- CoPdAs(100) (Pnma), 13.0 Å thick film: PBE average DOS within approximately ±0.2 eV of the Fermi level 0.640 states/eV per atom
- PdTe2, (10-10) film, thickness ≈ 10 Å, Se substituted for the outermost Te: r²SCAN average DOS within approximately ±0.2 eV of the Fermi level 0.373 states/eV per atom
- MnAu2 (I4/mmm), (001) surface, 8.7 Å film: r²SCAN average DOS within approximately ±0.2 eV of the Fermi level 0.375 states/eV per atom, spin polarization near E_F -29.92 %, largest on-site spin moment 4.225 μB
- Hf2Ag(100) (I4/mmm), 4.8 Å thick film: PBEsol average DOS within approximately ±0.2 eV of the Fermi level 1.292 states/eV per atom
- MnHgSSe (P3m1): PBE (remark: doubtful) average DOS within approximately ±0.2 eV of the Fermi level 0.043 states/eV per atom, spin polarization near E_F 44.45 %
- ordered FeSe0.5Te0.5(11-20) (P-6m2), 7.8 Å thick film: PBE average DOS within approximately ±0.2 eV of the Fermi level 1.179 states/eV per atom, spin polarization near E_F -30.97 %, largest on-site spin moment 1.619 μB
- RuIr (P-6m2), (11-20) surface, 8.1 Å film: PBEsol average DOS within approximately ±0.2 eV of the Fermi level 1.510 states/eV per atom
- petříčekite (CuSe2), (100) facet, 9.9 Å thick film: PBEsol average DOS within approximately ±0.2 eV of the Fermi level 0.582 states/eV per atom
- TaVP2(010) (Imm2), 4.9 Å thick film: PBE average DOS within approximately ±0.2 eV of the Fermi level 0.880 states/eV per atom
- rock-salt SnAs(110) (Fm-3m), 10.1 Å thick film: PBEsol (remark: doubtful) average DOS within approximately ±0.2 eV of the Fermi level 0.677 states/eV per atom
- ZrTa2C3(10-10) (P-3m1), 5.6 Å thick film: WC average DOS within approximately ±0.2 eV of the Fermi level 0.551 states/eV per atom
- B2 CoFe (Pm-3m): PBEsol average DOS within approximately ±0.2 eV of the Fermi level 0.826 states/eV per atom, average Fermi velocity 3.837 10⁵ m/s, spin polarization near E_F -64.83 %, largest on-site spin moment 2.681 μB [lab value: ordered moment 3.05 μB (ordered CsCl type, for Fe, approximate)]
- CrNb2CN2(001) (Immm), 13.8 Å thick film: PBEsol average DOS within approximately ±0.2 eV of the Fermi level 0.475 states/eV per atom, spin polarization near E_F 14.08 %, largest on-site spin moment 1.931 μB
- PdAuSn8(010) (C222), 11.5 Å thick film: r²SCAN average DOS within approximately ±0.2 eV of the Fermi level 0.404 states/eV per atom
- NiAs2, (111) film, thickness ≈ 10 Å, Sb substituted for the outermost As: WC average DOS within approximately ±0.2 eV of the Fermi level 0.642 states/eV per atom
- Na6ZnSn2(010) (C2/m), 8.2 Å thick film: PBE+D3(BJ) average DOS within approximately ±0.2 eV of the Fermi level 0.398 states/eV per atom